Simulation summary

* cubic boron arsenide: hybrid DFT (HSE06) computed band gap 1.85 eV; vs measured: band gap 1.8 eV (approximate value)
* NiIr<sub>3</sub> [P4/mmm, no. 123]: vdW-DF-cx computed band gap 0.00 eV